Simulation summary

r2SCAN+rVV10 predicts that a free-standing (100) film of 6 cation layers cut from non-polar orthorhombic (Pbcn) HfO2 (indexed on a 4.9 × 5.7 × 5.2 Å cell, with 1 × (O replaced by NH) on each face per 30 Å² cell) (remark: not checked against measurements) has a layer-averaged bond length for cation layer 1 (layer 1 outermost, both faces averaged) of 2.056 Å, a layer-averaged bond length for cation layer 2 (layer 1 outermost, both faces averaged) of 2.117 Å and a layer-averaged bond length for cation layer 3 (layer 1 outermost, both faces averaged) of 2.083 Å.